{"formula": "orthorhombic O6Pb2Zr", "sg": "C222", "case": "1.5 GPa", "xc": "r²SCAN", "volume [Å³/atom]": 24.9}
{"formula": "Zr3SnO8", "sg": "C2/m", "xc": "SevenNet-l3i5 (machine-learned potential)", "volume [Å³/atom]": 13.2}